First-principles data

At the PBEsol level, MgBeZn2Te4 (space group No. 156) shows a harmonic average of the effective mass of holes over crystal directions of 0.320 m_e, a G_Hill of 20.64 GPa, a Hill-averaged Young's modulus of 54.07 GPa, an elastic stiffness constant C11 of 76.24 GPa and an elastic stiffness constant C12 of 33.53 GPa.
At the PBEsol level, Li4CuNCl2 (space group No. 71) shows a harmonic average of the effective mass of holes over crystal directions of 1.020 m_e, a G_Hill of 22.89 GPa, a Hill-averaged Young's modulus of 57.83 GPa, a Poisson's ratio from the Hill-averaged bulk and shear moduli of 0.263 and a longitudinal sound velocity v_l (polycrystalline) of 5.460 km s⁻¹.
According to LDA, SrHfF6 (space group R-3m) (remark: doubtful) has a harmonic average of the effective mass of holes over crystal directions of 2.843 m_e.
According to r2SCAN+rVV10, InSb3Se3Te3 (space group No. 6) (remark: doubtful: the gap is so narrow that the bands may be inverted) has a harmonic average of the effective mass of holes over crystal directions of 0.253 m_e.
At the LAK level, Mg3Pb3Se5Te (space group No. 156) shows a harmonic average of the effective mass of holes over crystal directions of 1.067 m_e.
According to r2SCAN+rVV10, ScGeSbS4 (space group R3m) has a harmonic average of the effective mass of holes over crystal directions of 0.687 m_e.
At the LDA level, Cd4Zn2S3Se3 (space group No. 156) shows a harmonic average of the effective mass of holes over crystal directions of 0.243 m_e.
According to PBEsol, Rb4SeSO6 (space group No. 156) (remark: doubtful) has a harmonic average of the effective mass of holes over crystal directions of 4.725 m_e.
At the mBJ level, BeMgSi2P4 (space group I-4) shows a harmonic average of the effective mass of holes over crystal directions of 0.503 m_e.
According to PBEsol, Cs2RbNbSe3Te (space group Cm) has a harmonic average of the effective mass of holes over crystal directions of 1.800 m_e, a G_Hill of 4.55 GPa, a Hill-averaged Young's modulus of 12.23 GPa, a highest Γ-point phonon frequency of the simulation cell of 316.3 cm-1, an energy relative to the composition-weighted average of Rb3NbSe3Te and Cs3NbSe3Te in their R3m forms of 1.271 meV per atom and a Poisson's ratio from the Hill-averaged bulk and shear moduli of 0.343.
At the r2SCAN+D3(BJ)-ATM level, SrLaKSSe2 (space group Cmcm) (remark: doubtful) shows a harmonic average of the effective mass of holes over crystal directions of 0.901 m_e.
According to r2SCAN+D3(BJ)-ATM, RbLiGeF6 (space group No. 149) (remark: doubtful) has a harmonic average of the effective mass of holes over crystal directions of 7.837 m_e.
According to WC, Li2Ga2Se3S (space group No. 5) has a harmonic average of the effective mass of holes over crystal directions of 0.465 m_e and an energy relative to the composition-weighted average of LiGaS2 and LiGaSe2 in their I-42d forms of 1.948 meV per atom.
At the vdW-DF-C09 level, SrZn2P2 (space group No. 164) (pressure: 3 GPa) shows a harmonic average of the effective mass of holes over crystal directions of 0.211 m_e.
At the HISS level, CrAl4 (space group No. 229) (remark: doubtful: the gap is so narrow that the bands may be inverted) shows a harmonic average of the effective mass of holes over crystal directions of 0.346 m_e.
According to HSE06, BaSrI3Cl (space group R3m) has a harmonic average of the effective mass of holes over crystal directions of 0.965 m_e and a highest Γ-point phonon frequency of the simulation cell of 132.0 cm-1.
At the r2SCAN level, AuF (space group I41/amd) (remark: doubtful) shows a harmonic average of the effective mass of holes over crystal directions of 0.590 m_e.
According to r2SCAN+D3(BJ), Cs2RbKH4 (space group Cmmm) (remark: doubtful) has a harmonic average of the effective mass of holes over crystal directions of 0.747 m_e.
At the TASK level, Li2BrClF8 (space group No. 81) (remark: doubtful) shows a harmonic average of the effective mass of holes over crystal directions of 6.112 m_e.
At the PBEsol level, ZnHfN2 (space group No. 141) shows a harmonic average of the effective mass of holes over crystal directions of 0.559 m_e, a G_Hill of 99.83 GPa, a Hill-averaged Young's modulus of 255.8 GPa, a relative energy vs. the P3m1 polymorph of 60.45 meV per atom and a Poisson's ratio from the Hill-averaged bulk and shear moduli of 0.281.
At the AM05 level, Al3AsSb2 (space group Pmm2) shows a harmonic average of the effective mass of holes over crystal directions of 0.296 m_e.
At the LDA level, Ca2MgSe3 (space group No. 164) shows a harmonic average of the effective mass of holes over crystal directions of 0.375 m_e.
According to GFN1-xTB (tight binding), W2MoS3Se3 (space group No. 8) (remark: doubtful: it relaxed to a cell whose proportions differ from the given one's by over 8%) has a harmonic average of the effective mass of holes over crystal directions of 0.761 m_e.
According to AM05, Mg2SnSiO6 (space group C2/m) (remark: doubtful) has a harmonic average of the effective mass of holes over crystal directions of 1.918 m_e.
At the PBEsol level, RbCs3KF5 (space group Cm) (remark: doubtful) shows a harmonic average of the effective mass of holes over crystal directions of 4.554 m_e.
According to r2SCAN, BaLaBS4 (space group No. 12) (remark: doubtful) has a harmonic average of the effective mass of holes over crystal directions of 1.041 m_e.
According to HLE17, RbSbTe2 (space group R-3m) (remark: doubtful) has a harmonic average of the effective mass of holes over crystal directions of 1.255 m_e.
At the PBEsol level, MgZnGeSiP4 (space group I-4) shows a harmonic average of the effective mass of holes over crystal directions of 0.324 m_e, a G_Hill of 39.72 GPa, a Hill-averaged Young's modulus of 102.1 GPa, an elastic stiffness constant C11 of 117.5 GPa, an elastic stiffness constant C12 of 58.43 GPa and an elastic stiffness constant C13 of 62.90 GPa.
At the r2SCAN level, BaSr2O3 (space group No. 63) shows a harmonic average of the effective mass of holes over crystal directions of 0.882 m_e, a highest Γ-point phonon frequency of the simulation cell of 466.1 cm-1 and an energy relative to the composition-weighted average of BaO and SrO in their P63/mmc forms of 18.67 meV per atom.
At the AK13 level, Mg3BN3 (space group P4/mmm) (remark: doubtful) shows a harmonic average of the effective mass of holes over crystal directions of 1.167 m_e.
At the LDA+U level, ScGaCu2O4 (space group No. 164) ((1+1) SL) (remark: doubtful) shows a harmonic average of the effective mass of holes over crystal directions of 2.427 m_e.
According to PBEsol, CsH2PO3S (space group No. 8) (remark: doubtful) has a harmonic average of the effective mass of holes over crystal directions of 2.264 m_e.